{"compound": "Sn2SSe", "space_group": "Amm2", "method": "r2SCAN+rVV10", "CBM effective mass [m_e]": 0.19}
{"compound": "Cs₂CaH₂Cl₂", "space_group": "P4/mmm", "system": "using the Rb₂CaH₂Cl₂ cell parameters", "method": "r2SCAN+rVV10", "CBM effective mass [m_e]": 1.18}
{"compound": "indium scandium zinc oxide (InScZnO₄)", "space_group": "R3m", "system": "external pressure of 4 GPa", "method": "rev-vdW-DF2", "CBM effective mass [m_e]": 0.27}
{"compound": "scandium tantalum palladium germanide (ScTaPd₂Ge₂)", "space_group": "R3m", "method": "BLYP", "CBM effective mass [m_e]": 1.06}
{"compound": "K₄Cl₃Br", "space_group": "R3̄m", "system": "(0001) biaxial strain, ε = +2%", "method": "GGA-PBEsol", "CBM effective mass [m_e]": 0.42}
{"compound": "yttrium orthocobaltite (YCoO₃)", "space_group": "R3c", "method": "SCAN", "remark": "doubtful", "CBM effective mass [m_e]": 1.18}
{"compound": "NaCrP₂S₇", "space_group": "C2", "method": "GGA-PBE", "CBM effective mass [m_e]": 0.76}
{"compound": "silicon dioxide (SiO₂)", "space_group": "C2/c", "system": "+3% [001] uniaxial strain", "method": "GGA-PBE", "CBM effective mass [m_e]": 0.56, "measured": "SiO2 (amorphous): electron mass 0.5 m_e (film, tunnelling effective mass, thermally grown thin oxide, Fowler-Nordheim tunnelling)"}